Computed values

With TASK, we obtain for the W_In-H complex near the amorphous Al2O3/bixbyite In2O3(001) interface (6.6 Å from interface 1, on the bixbyite In2O3 side) (remark: one site in one model; the passivant doesn't stay bonded at the defect; an unsure charge correction; the same calculation in HSE06 missed its lab check) an ε(+4/+3) above E_V of bixbyite In2O3 of 2.01 eV.